DFT-HSE06 gives a Pd dopant on a Ni site (PdNi) (site 1 of 2) in triclinic Zr2Ni2P3 (space group P-1) (on 1 of 8 sublattice sites) (remark: doubtful: it includes the strain energy of another functional's geometry) a substitution energy of 0.3 eV.
PET-OMat-S (machine-learned potential) gives a Te dopant on an As site (TeAs) in hexagonal Rb2NaAs (space group P63/mmc) (on 1 of 8 sublattice sites) a substitution energy of -1.5 eV.
DFT-HSE06 gives a Lu dopant on a La site (LuLa) in rhombohedral La3Pt4 (space group R-3) (on 1 of 12 sublattice sites) (remark: doubtful: it includes the strain energy of another functional's geometry) a substitution energy of -0.1 eV.
DFT-HSE06 gives a Ga dopant on an Al site (GaAl) (7-fold site) in rhombohedral YPd4Al3 (space group R-3m) (on 1 of 12 sublattice sites) a substitution energy of 0.4 eV.
DFT-PBEsol gives a Nb dopant on a Ti site (NbTi) in anti-rutile Ti2N (on 1 of 16 sublattice sites) a substitution energy of 0.7 eV.
WC predicts that an As dopant on a Bi site (AsBi) in hexagonal Li2Ba2SbBi (space group P-6m2) (on 1 of 4 sublattice sites) (remark: doubtful: it includes the strain energy of another functional's geometry) has a substitution energy of -0.2 eV.
HSE06+D3(BJ) gives a Cl dopant on a S site (ClS) (site 2 of 3) in monoclinic Ta2PdS6 (space group C2/m) (on 1 of 18 sublattice sites) a substitution energy of 0.3 eV.
r2SCAN+rVV10 predicts that an Au dopant on a Co site (AuCo) in tetragonal CoTe (space group P4/nmm) (on 1 of 16 sublattice sites) has a substitution energy of 0.6 eV.
DFT-HSE06 predicts that a S dopant on an As site (SAs) (site 4 of 7) in monoclinic In8PAs7 (space group Cm) (on 1 of 21 sublattice sites) (remark: doubtful: it includes the strain energy of another functional's geometry) has a substitution energy of 0.3 eV.
DFT-PBEsol predicts that a Ru dopant on a Fe site (RuFe) in hexagonal Fe3Al2Ge (space group P63/mmc) (on 1 of 18 sublattice sites) has a substitution energy of 0.3 eV.
MS-B86bl predicts that Se substituting for B in AlB2-type TiB2 (space group P6/mmm) (1 in 16) has a substitution energy of 6.6 eV.
DFT-r2SCAN gives a Pd dopant on a Si site (PdSi) in CaF2-type CoSi2 (on 1 of 32 sublattice sites) (remark: doubtful) a substitution energy of 1.5 eV.
optPBE-vdW gives a Sn dopant on a Pb site (SnPb) (site 3 of 4) in triclinic MgPb7Se8 (space group P-1) (on 1 of 14 sublattice sites) (remark: doubtful: it includes the strain energy of another functional's geometry) a substitution energy of 0.3 eV.
DFT-r2SCAN gives a Sn dopant on a P site (SnP) (next to 2 Al and 2 B) in orthorhombic Al3BP3As (space group Pmm2) (on 1 of 12 sublattice sites) a substitution energy of 2.1 eV.
MACE-MPA-0 (machine-learned potential) predicts that a Ge dopant on an Al site (GeAl) in trigonal In5AlN5As (space group P3m1) (on 1 of 4 sublattice sites) has a substitution energy of 2.5 eV.
SCAN predicts that Br substituting for F (site 1 of 2) in AgTaF6 (space group P42/mcm) (1 in 24) (remark: doubtful: it includes the strain energy of another functional's geometry) has a substitution energy of 2.7 eV.
MACE-MPA-0 (machine-learned potential) gives As substituting for Ge in CaYPd5Ge2 (space group P4/mmm) (1 in 8) a substitution energy of -0.2 eV.
DFT-PBEsol gives a Li dopant on a Ni site (LiNi) in tetragonal W6PtNi (space group P4/mmm) (on 1 of 4 sublattice sites) a substitution energy of 1.5 eV.
DFT-HSE06 predicts that an I dopant on a Br site (IBr) in rhombohedral Sr2CuO2Br (space group R-3m) (on 1 of 4 sublattice sites) (remark: doubtful: it includes the strain energy of another functional's geometry) has a substitution energy of 0.8 eV.
DFT-PBEsol predicts that a Br dopant on a Te site (BrTe) in tetragonal Ag2ZnGeTe4 (space group I-42m) (on 1 of 16 sublattice sites) has a substitution energy of -0.4 eV.
r2SCAN+SOC predicts that a Hg dopant on a Ga site (HgGa) (9-fold site) in hexagonal SrPt6Ga4 (space group P-6m2) (on 1 of 12 sublattice sites) has a substitution energy of 2.5 eV.
DFT-HSE06 predicts that a Ta dopant on a Ti site (TaTi) in A15 Ti3Ir (on 1 of 24 sublattice sites) (remark: doubtful: the cells may differ in a second way, such as a distortion that only some of them made, so their differences needn't come from the stated change) has a substitution energy of -0.2 eV.
DFT-PBEsol predicts that Ru substituting for Si in TaSi2 (space group P3112) (1 in 18) has a substitution energy of 1.8 eV.
DFT-r2SCAN gives an As dopant on a Sn site (AsSn) in trigonal NiAuSnSb (space group P3m1) (on 1 of 9 sublattice sites) a substitution energy of 0.4 eV.